| formula | space group | theory | real dielectric function ε1(633 nm) | imaginary part of the dielectric constant at a wavelength of 633 nm |
|---|---|---|---|---|
| LiRh4In3 | I4/mmm | DFT-r2SCAN | -0.37 | 19 |
| La4RuIr | C2/c | DFT-r2SCAN | 0.10 | 15 |
| Mg4In3Sn | Pmma | DFT-r2SCAN | -27 | 21 |
| SrRh2B2N | I4/mmm | DFT-r2SCAN | 2.9 | 15 |
| Ba2Pt3InSn4 | P-4m2 | DFT-r2SCAN | -6.1 | 17 |
| MgNi4P3 | P4/mmm | DFT-r2SCAN | -2.0 | 9.2 |
| ordered Cu4Se1.5S1.5 | R-3m | DFT-r2SCAN | 1.5 | 1.1 |
| La6AsSe5 | C2/m | r²SCAN+rVV10 | 0.61 | 2.1 |
| ScMg2Zr | P4mm | DFT-r2SCAN | -5.1 | 26 |
| CoIrSe6 | P-1 | DFT-r2SCAN | 12 | 17 |
| Ca5Au2Ge | I4/mcm | DFT-r2SCAN | -2.9 | 16 |
| Sc3IrIn3Ge2 | P-62m | DFT-r2SCAN | 11 | 21 |
| ordered Mg0.75Zn0.25Pd | I4/mmm | DFT-r2SCAN | -8.6 | 8.9 |
| PdTe2Se2 | C2/m | r²SCAN+rVV10 | -3.8 | 15 |
| MgZr8 | I4/mmm | DFT-r2SCAN | -4.8 | 20 |
| Sr2GaSn2 | C2/m | DFT-r2SCAN | 8.6 | 19 |